DFT results

HSE06 on r2SCAN+rVV10 geometries predicts that a free-standing (112) film of 3 cation layers cut from tetragonal (P42/nmc) HfO2 (indexed on a 3.6 × 3.6 × 5.2 Å cell, bare, held to its symmetry) (remark: this method missed its lab check; keeps its phase only while its symmetry is held; the k-mesh can miss a band edge) has an ionization energy from the bulk VBM averaged over both surfaces of 7.31 eV.

one-shot HSE06 on r2SCAN+rVV10 orbitals and geometries predicts that a free-standing (001) film of 6 cation layers cut from polar orthorhombic (Pca21) ZrO2 (polar axis c, at +1.5% biaxial strain, with 1 × (OH⁻ added on the positive face and H⁺ added on the negative face) per 27 Å² cell) (remark: not checked against measurements; sensitive to the arrangement of H; the k-mesh can miss a band edge) has an ionization energy (IE) of the surface toward which the polarization points of 7.36 eV, an ionization energy of the negative polar surface of 7.14 eV, a P+ surface electron affinity of 2.24 eV, a depth of the conduction band minimum below the vacuum level of the negative polar face of 2.03 eV and a calculated band-gap energy (counting any surface states) of 5.12 eV.

r2SCAN+rVV10 gives a Pbcn Hf0.5Zr0.5O2 (010) slab in vacuum (6 cation layers) (indexing cell: 4.9 × 5.7 × 5.2 Å, cation order: alternating Hf/Zr planes, H2O coverage: 2 per 26 Å² cell on each face) (remark: not checked against measurements; it may have no barrier to the lower form; sensitive to the arrangement of H; only metastable; the k-mesh can miss a band edge) an ionization energy (IE) on the side with the higher vacuum energy of 6.66 eV, an ionization potential (IP) at the face with the lower vacuum level of 6.08 eV, an electron affinity E_ea of the termination with the higher vacuum energy of 1.83 eV, an E_vac − E_CBM on the side where the vacuum level is lower of 1.24 eV and a calculated band-gap energy (counting any surface states) of 4.84 eV.